With r²SCAN+rVV10, we obtain for HgCdTe$_{2}$(100) (P$\bar{4}$m2) [zincblende (110)] covered by GdNbO$_{4}$(110) (C2/c) an ideal work of separation of 0.45 J/m^2, a shortest nearest-neighbor distance across the interface of 2.31 Å and a potential step due to the interface dipole of -1.11 eV. Calculations on AlP(111)A (F$\bar{4}$3m) covered by Na$_{2}$O(111) (Fm$\bar{3}$m) with r²SCAN+rVV10 yield an ideal work of separation of 1.88 J/m^2, a shortest nearest-neighbor distance across the interface of 1.87 Å and a potential step due to the interface dipole of -4.30 eV. Calculations on BaAgP(10$\bar{1}$0) (P6$_{3}$/mmc) covered by Cr$_{2}$AlC(0001) (P6$_{3}$/mmc) with r²SCAN+rVV10 (remark: this method failed a lab check: work of separation) yield an ideal work of separation of 2.31 J/m^2. Calculations on KNdS$_{2}$(0001) (R$\bar{3}$m) covered by InSe(0001) (P6$_{3}$/mmc) with r²SCAN+rVV10 yield an ideal work of separation of 0.25 J/m^2, a shortest nearest-neighbor distance across the interface of 3.53 Å and a potential step due to the interface dipole of 2.07 eV. Calculations on Cd(0001) on SiC(110) (zinc blende structure) with r²SCAN+rVV10 (remark: this method failed its lab check) yield an ideal work of separation of 1.57 J/m^2, an effective work of adhesion min(W$_{sep}$, 2γ_metal) of 0.92 J/m^2 and a Young contact angle θ$_{Y}$ of 0 deg. Calculations on P4/mmm TaRu(101) on Pm-3m AuZn(110) with r²SCAN+rVV10 yield an ideal work of separation of 3.52 J/m^2, a shortest nearest-neighbor distance across the interface of 2.76 Å and a Φ(TaRu) − Φ(AuZn) of -0.36 eV. Calculations on a K(110) coating on CoSi(001) (FeSi structure) with r²SCAN+rVV10 yield an ideal work of separation of 1.22 J/m^2, an effective work of adhesion min(W$_{sep}$, 2γ_metal) of 0.26 J/m^2, a Young contact angle θ$_{Y}$ of 0 deg and an interfacial separation of 2.42 Å. With r²SCAN+rVV10, we obtain for MgTiO$_{3}$(01$\bar{1}$2) (R$\bar{3}$) covered by MgNb$_{2}$O$_{6}$(100) (Pbcn) an ideal work of separation of 1.67 J/m^2, a shortest nearest-neighbor distance across the interface of 1.93 Å and a potential step due to the interface dipole of -1.28 eV. Calculations on GaF$_{3}$(01$\bar{1}$2) (R$\bar{3}$c) covered by HfO$_{2}$(001) (P4$_{2}$/nmc) with r²SCAN+rVV10 yield an ideal work of separation of 1.98 J/m^2, a shortest nearest-neighbor distance across the interface of 1.93 Å and a potential step due to the interface dipole of -2.17 eV. With r²SCAN+rVV10, we obtain for Ho$_{2}$O$_{2}$Se(0001) (P$\bar{3}$m1) covered by Zr$_{2}$InN(0001) (P6$_{3}$/mmc) (remark: this method failed a lab check: work of separation) an ideal work of separation of 1.68 J/m^2. With r²SCAN+rVV10, we obtain for CuAlO$_{2}$(10$\bar{1}$0) (P6$_{3}$/mmc) covered by MoC(10$\bar{1}$0) (P$\bar{6}$m2) (remark: this method failed a lab check: work of separation) an ideal work of separation of 1.00 J/m^2. With r²SCAN+rVV10, we obtain for Si$_{3}$N$_{4}$(11$\bar{2}$0) (P6$_{3}$/m) covered by GaSb(110) (F$\bar{4}$3m) an ideal work of separation of 1.46 J/m^2, a shortest nearest-neighbor distance across the interface of 1.97 Å and a potential step due to the interface dipole of -2.41 eV.